Compound  Symmetry  Case  Functional  Remark  Specific surface energy [J m⁻²]  experimental value
(001)-oriented tetragonal WSi$_2$ surface  -  d$_{slab}$ = 3.9 Å  PET-OMAD-S (machine-learned potential)  -  2.47  -
(001)-oriented Al surface  -  d$_{slab}$ = 6.0 Å  optB88-vdW  -  0.90  Al (Fm-3m): mean surface energy 0.98 J/m²
(100)-oriented Rh$_2$GeSi surface  Pmn2$_1$, No. 31  d$_{slab}$ = 4.8 Å  PET-OMat-S (machine-learned potential)  -  1.50  -
(100)-oriented YScPb surface  I4/mmm, No. 139  d$_{slab}$ = 9.0 Å  PET-OMat-S (machine-learned potential)  -  1.01  -
(010)-oriented HfTiO$_4$ surface  Pc, No. 7  d$_{slab}$ = 9.9 Å  DFT (LDA)  doubtful: it includes the strain energy of another functional's geometry  1.92  -
(11$\bar{2}$0)-oriented In$_2$NAs surface  P3m1, No. 156  d$_{slab}$ = 7.9 Å  AM05  doubtful: it includes the strain energy of another functional's geometry  0.21  -
(11$\bar{2}$0)-oriented Cs$_2$PtC$_2$ surface  P$\bar{3}$m1, No. 164  d$_{slab}$ = 11.5 Å  PET-OMat-S (machine-learned potential)  -  0.22  -
(010)-oriented Nb$_2$S$_5$ surface  Pmmn, No. 59  d$_{slab}$ = 22.6 Å  DFT (LDA)  -  0.56  -
L10 NiZn  P4/mmm  (110) surface, 9.6 Å film  WC  doubtful: it includes the strain energy of another functional's geometry  1.90  -
(100)-oriented Cd$_2$ZnTe$_3$ surface  Imm2, No. 44  d$_{slab}$ = 4.5 Å  DFT-r2SCAN  -  0.23  -
(110)-oriented RuIr surface  P4/mmm, No. 123  d$_{slab}$ = 5.7 Å  PET-OMat-S (machine-learned potential)  -  3.16  -
(101)-oriented CuO surface  P4$_2$/mmc, No. 131  d$_{slab}$ = 10.1 Å  CHGNet 0.3.0 (machine-learned potential)  -  0.48  -
NaSn2As2  R-3m  (11-20) surface, 8.1 Å film  DFT-PBEsol  doubtful: it includes the strain energy of another functional's geometry  0.66  -
(010)-oriented Ge$_5$STe$_4$ surface  Cm, No. 8  d$_{slab}$ = 8.3 Å  PET-MAD-S 1.6 (machine-learned potential)  -  0.26  -
TaNbC2  P4/mmm  (110) surface, 4.5 Å film  r2SCAN+D3(BJ)  -  2.17  -
galena (PbS)  Fm$\bar{3}$m, No. 225  (110) surface plane, d$_{slab}$ = 6.3 Å  DFT-PBE  doubtful: it includes the strain energy of another functional's geometry  0.55  -